(110)-oriented B19 MoPt surface, 8.1 Å film by DFT-HSE06 (remark: doubtful: it includes the strain energy of another functional's geometry) → surface energy per unit area 3.03 J/m^2
IrRhW in No. 11 by MACE-MPA-0 (machine-learned potential) (remark: without LO-TO splitting) → highest phonon wavenumber at q = 0 (without LO–TO splitting) 192 cm⁻¹